{"formula": "trigonal TiSeTe", "sg": "P-3m1", "case": "neutral titanium vacancy, 24-atom supercell, +1% in-plane biaxial strain, (0001)-oriented in the ordered crystal's frame", "xc": "optB88-vdW", "density of states N(E) averaged over approximately E_F ± 0.4 eV [states/eV per atom]": 0.566}
{"formula": "hexagonal SrPtSb", "sg": "P-6m2", "xc": "r2SCAN", "average volume per atom [Å³ per atom]": 27}
{"formula": "cubic Ag3Pb", "sg": "Fm-3m", "xc": "SevenNet-l3i5 (machine-learned potential)", "formation enthalpy [eV/atom]": 0.1}
{"formula": "orthorhombic dipotassium monofluorophosphate", "sg": "Pnma", "xc": "LAK", "electron band mass [m_0]": 0.52}
{"formula": "CaMgH4", "sg": "P21/m", "case": "(100) surface, 11.5 Å film", "xc": "PBE", "VBM depth below vacuum [eV]": 5.8}
{"formula": "monoclinic ZrTiGe2Si2", "sg": "C2", "case": "(100) facet, 4.4 Å thick layer", "xc": "PBEsol", "surface energy σ [J/m2]": 1.5}
{"formula": "S", "sg": "Cmmm", "case": "(001) surface, 15.5 Å film", "xc": "LDA", "work function φ [eV]": 5.2, "observed": "S (Fddd): work function = 5.4 eV"}
{"formula": "HfSn3O8", "sg": "Cmmm", "case": "(010) surface, 10.3 Å film", "xc": "HSE06@PBE", "computed band gap [eV]": 2.8}
{"formula": "trigonal Hf2ZrSe6", "sg": "P-31m", "case": "2D slab, N = 2 layers", "xc": "LDA", "VBM depth below vacuum [eV]": 5.7}
{"formula": "cubic zirconium", "sg": "Fm-3m", "case": "(001) facet, 4.5 Å thick layer", "xc": "PBE", "density of states N(E) averaged over approximately E_F ± 0.2 eV [states/eV per atom]": 1.471}
{"formula": "orthorhombic calcium chloride", "sg": "Pnnm", "case": "antimony at the calcium position, 25% Sb doping", "xc": "TPSS", "computed largest E_g near the Fermi energy [eV]": 2.031, "computed highest occupied to lowest unoccupied eigenvalue gap [eV]": 0.688, "observed": "undoped CaCl2 (Pnnm): band gap = 10.5 eV (single crystal, XPS and quantum yield)"}
{"formula": "trigonal TaWS2Se2", "sg": "P3m1", "case": "neutral tantalum vacancy, 24 atoms per supercell, pure elements as reference", "xc": "rVV10", "formation enthalpy [eV]": 3.7}
{"formula": "orthorhombic RbKS3", "sg": "Cmc2_1", "xc": "r2SCAN", "computed band gap [eV]": 1.7}
{"formula": "tetragonal CaNiZnP2", "sg": "I-4m2", "case": "silver at the nickel position, 1 out of 5", "xc": "PET-OMat-S (machine-learned potential)", "substitution energy [eV]": 1.0}
{"formula": "NiSi2", "sg": "Fm-3m", "case": "(111) surface, 15.6 Å film", "xc": "LDA", "work function φ [eV]": 4.8, "observed": "NiSi2 (Fm-3m): work function = 5.03 eV"}
{"formula": "A7 antimony", "case": "(0001) facet, 3.7 Å thick layer", "xc": "PBE", "E_vac − E_CBM [eV]": 4.1}